Calculated properties

Compound & Space group & Case & Theory & Remark & Result & measured \\
\hline
Pt3Pd2Ni2 & R3m, #160 & - & PBE & - & calculated density 15.07 g cm⁻³; mean distance to the closest neighbouring atom 2.648 Å; unit-cell parameter a 2.750 Å; lattice parameter c 46.22 Å; mean bond length between the Pt site and its 12 nearest neighbours 2.781 Å & - \\
NiSi2 & Fm-3m & -3% uniaxial strain along [110] & PBEsol & - & calculated density 4.918 g cm⁻³; mean distance to the closest neighbouring atom 2.318 Å; minimum first-shell coordination distance d_min of Si 2.318 Å; maximum first-shell bond length around silicon 2.337 Å; strain averaged over the two transverse directions 1.081 % & unstrained NiSi2 (cubic, Fm-3m): density 4.803 g/cm³ \\
Mg3ZnTe4 & Pm-3m, #221 & - & PBE & - & calculated density 5.166 g cm⁻³; mean distance to the closest neighbouring atom 2.965 Å; unit-cell parameter a 5.930 Å; mean bond length between the Te site and its 6 nearest neighbours 2.965 Å & - \\
zinc-blende GaAs & F-43m & +2% uniaxial strain along [110] & PBE & - & calculated density 4.952 g cm⁻³; mean distance to the closest neighbouring atom 2.499 Å; minimum first-shell coordination distance d_min of As 2.499 Å; maximum first-shell bond length around arsenic 2.516 Å; strain averaged over the two transverse directions -0.437 % & unstrained GaAs (zincblende, F-43m): density 5.32 g/cm³ (300 K) \\
InGa3N4 & Amm2, #38 & - & PBE & - & calculated density 6.161 g cm⁻³; mean distance to the closest neighbouring atom 1.991 Å; unit-cell parameter a 3.300 Å; lattice constant b 6.618 Å; lattice parameter c 9.378 Å; mean bond length between the N site and its 4 nearest neighbours 2.028 Å & - \\
LiCaF3 & Pm-3m, #221 & - & PBE & - & calculated density 3.246 g cm⁻³; mean distance to the closest neighbouring atom 2.036 Å; unit-cell parameter a 3.761 Å; mean bond length between the Ca site and its 12 nearest neighbours 2.659 Å & - \\
Hg2CuTi-type Mn2CoGe & - & -0.5% uniaxial strain parallel to [001] & PBEsol & doubtful & calculated density 8.908 g cm⁻³; mean distance to the closest neighbouring atom 2.445 Å; minimum first-shell coordination distance d_min of Co 2.445 Å; maximum first-shell bond length around cobalt 2.445 Å; strain averaged over the two transverse directions 0.202 % & - \\
LiSbCr4O8 & Imm2 & - & PBEsol & - & calculated density 5.089 g cm⁻³; mean distance to the closest neighbouring atom 1.996 Å; unit-cell parameter a 6.049 Å; lattice constant b 6.050 Å; lattice parameter c 8.286 Å; mean bond length between the Sb site and its 4 nearest neighbours 2.111 Å & - \\
WReS2Te2 & P-6m2, #187 & - & PBE+D3(BJ) & - & calculated density 9.163 g cm⁻³; mean distance to the closest neighbouring atom 2.558 Å; unit-cell parameter a 3.379 Å; lattice parameter c 12.64 Å; mean bond length between the W site and its 6 nearest neighbours 2.708 Å & - \\
SnAsGe2 & Pmm2 & - & PBEsol & - & calculated density 6.755 g cm⁻³; mean distance to the closest neighbouring atom 2.756 Å; unit-cell parameter a 5.361 Å; lattice constant b 5.383 Å; lattice parameter c 2.887 Å; mean bond length between the As site and its 6 nearest neighbours 2.808 Å & - \\
BaAl2ZrO6 & P2_1/m, #11 & - & PBEsol & - & calculated density 4.534 g cm⁻³; mean distance to the closest neighbouring atom 1.871 Å; unit-cell parameter a 5.309 Å; lattice constant b 9.687 Å; lattice parameter c 5.391 Å; β (conventional cell) 90.40 ° & - \\
NbSi2CGe2 & Imm2, #44 & - & PBEsol & - & calculated density 4.843 g cm⁻³; mean distance to the closest neighbouring atom 2.165 Å; unit-cell parameter a 3.077 Å; lattice constant b 3.855 Å; lattice parameter c 17.71 Å; mean bond length between the Nb site and its 2 nearest neighbours 2.101 Å & - \\
Ti2HgC2 & P4mm, #99 & - & PBE & - & calculated density 6.164 g cm⁻³; mean distance to the closest neighbouring atom 2.111 Å; unit-cell parameter a 4.010 Å; lattice parameter c 5.366 Å; mean bond length between the C site and its 4 nearest neighbours 2.096 Å & - \\
ZrSiCSn & Pmm2, #25 & - & PBE & - & calculated density 5.542 g cm⁻³; mean distance to the closest neighbouring atom 2.191 Å; unit-cell parameter a 3.070 Å; lattice constant b 3.262 Å; lattice parameter c 7.483 Å; mean bond length between the Zr site and its 2 nearest neighbours 2.837 Å & - \\
MgAg6Cl8 & Fm-3m, #225 & ε_biax = -1.6% in the (110) plane & PBEsol & - & calculated density 5.001 g cm⁻³; mean distance to the closest neighbouring atom 2.593 Å; minimum first-shell coordination distance d_min of Cl 2.510 Å; maximum first-shell bond length around chlorine 2.769 Å; (110) out-of-plane strain 2.429 % & - \\
TlGaBi2 & P4/mmm, #123 & - & PBE & - & calculated density 9.719 g cm⁻³; mean distance to the closest neighbouring atom 3.416 Å; unit-cell parameter a 4.830 Å; lattice parameter c 5.068 Å; mean bond length between the Ga site and its 12 nearest neighbours 3.472 Å & - \\
Ga2PAs & Cm, #8 & - & PBE & - & calculated density 4.583 g cm⁻³; mean distance to the closest neighbouring atom 2.411 Å; unit-cell parameter a 13.18 Å; lattice constant b 3.977 Å; lattice parameter c 6.888 Å; β (conventional cell) 100.0 ° & - \\
Ti2PdPtSi4 & Pm, #6 & - & PBEsol & - & calculated density 6.979 g cm⁻³; mean distance to the closest neighbouring atom 2.457 Å; unit-cell parameter a 5.419 Å; lattice constant b 3.726 Å; lattice parameter c 6.006 Å; β (conventional cell) 90.84 ° & - \\
SnGeS3Se & Ima2, #46 & - & r2SCAN & - & calculated density 4.485 g cm⁻³; mean distance to the closest neighbouring atom 2.477 Å; unit-cell parameter a 7.541 Å; lattice constant b 10.21 Å; lattice parameter c 7.050 Å; mean bond length between the Ge site and its 6 nearest neighbours 2.463 Å & - \\
Rh3Al4 & I4/mmm & - & PBEsol & - & calculated density 6.779 g cm⁻³; mean distance to the closest neighbouring atom 2.528 Å; unit-cell parameter a 4.113 Å; lattice parameter c 12.06 Å; average distance from the Rh site to the atoms in its nearest-neighbour shell 2.611 Å & - \\
CuZn4O5 & R3m, #160 & - & PBE & - & calculated density 5.485 g cm⁻³; mean distance to the closest neighbouring atom 1.990 Å; unit-cell parameter a 3.263 Å; lattice parameter c 39.91 Å; mean bond length between the Cu site and its 4 nearest neighbours 1.989 Å & - \\
aluminum & R-3m, #166 & - & r2SCAN & - & calculated density 1.919 g cm⁻³; mean distance to the closest neighbouring atom 2.609 Å; unit-cell parameter a 7.092 Å; lattice parameter c 19.29 Å; average distance from the Al site to the atoms in its nearest-neighbour shell 2.687 Å & Al (Fm-3m): density 2.7 g/cm³ (cast) \\
GaIn3N4 & Pm, #6 & - & PBE & - & calculated density 6.531 g cm⁻³; mean distance to the closest neighbouring atom 2.075 Å; unit-cell parameter a 5.658 Å; lattice constant b 3.484 Å; lattice parameter c 6.065 Å; β (conventional cell) 90.07 ° & - \\
LaGe2NbO6 & Amm2, #38 & - & PBE & - & calculated density 4.490 g cm⁻³; mean distance to the closest neighbouring atom 1.936 Å; unit-cell parameter a 7.966 Å; lattice constant b 6.771 Å; lattice parameter c 6.488 Å; mean bond length between the Ge site and its 3 nearest neighbours 1.998 Å & - \\
hafnium titanate & Pc, #7 & - & PBEsol & - & calculated density 7.487 g cm⁻³; mean distance to the closest neighbouring atom 1.909 Å; unit-cell parameter a 4.934 Å; lattice constant b 4.950 Å; lattice parameter c 5.311 Å; β (conventional cell) 96.72 ° & HfTiO4 (Pbcn): density 7.21 g/cm³ \\
Nb5C6 & P6_3/mcm, #193 & - & PBE & - & calculated density 6.766 g cm⁻³; mean distance to the closest neighbouring atom 2.208 Å; unit-cell parameter a 5.502 Å; lattice parameter c 10.05 Å; mean bond length between the C site and its 5 nearest neighbours 2.212 Å & - \\
SbTiO3 & P4mm, #99 & - & PBEsol & - & calculated density 5.643 g cm⁻³; mean distance to the closest neighbouring atom 1.962 Å; unit-cell parameter a 3.789 Å; lattice parameter c 4.460 Å; mean bond length between the Ti site and its 6 nearest neighbours 2.091 Å & - \\
NaCl-type lithium hydride & - & ε_biax = +1% in the (001) plane & PBEsol & - & calculated density 0.822 g cm⁻³; mean distance to the closest neighbouring atom 1.986 Å; minimum first-shell coordination distance d_min of Li 1.986 Å; maximum first-shell bond length around lithium 2.010 Å; (001) out-of-plane strain -0.233 % & unstrained LiH (Fm-3m): density 0.778 g/cm³ (single crystal, 298 K, 7Li isotope) \\
rubidium chloride & Pm-3m, #221 & ε_biax = +1% in the (110) plane & PBEsol & - & calculated density 3.375 g cm⁻³; mean distance to the closest neighbouring atom 3.361 Å; minimum first-shell coordination distance d_min of Rb 3.361 Å; maximum first-shell bond length around rubidium 3.400 Å; (110) out-of-plane strain -0.742 % & unstrained RbCl (NaCl type, Fm-3m): density 2.76 g/cm³ \\
iron arsenide & Fm-3m, #225 & - & PBEsol & not the ground state & calculated density 7.483 g cm⁻³; mean distance to the closest neighbouring atom 2.439 Å; unit-cell parameter a 4.878 Å; minimum pair distance r_min around Fe sites 2.439 Å & FeAs (Pnma): density 7.83 g/cm³ (298 K) \\
H2CuSiO4 & Pm, #6 & - & PBEsol & - & calculated density 4.328 g cm⁻³; mean distance to the closest neighbouring atom 1.355 Å; unit-cell parameter a 4.483 Å; lattice constant b 2.736 Å; lattice parameter c 5.040 Å; β (conventional cell) 101.9 ° & H2CuSiO4 (dioptase, R-3): density 3.3 g/cm³ (specific gravity) \\
rock-salt SnSe & Fm-3m & -1.2% biaxial strain in the (110) plane & PBE & - & calculated density 6.000 g cm⁻³; mean distance to the closest neighbouring atom 2.992 Å; minimum first-shell coordination distance d_min of Sn 2.992 Å; maximum first-shell bond length around tin 3.024 Å; (110) out-of-plane strain 0.871 % & unstrained SnSe (orthorhombic, Pnma): density 6.18 g/cm³ \\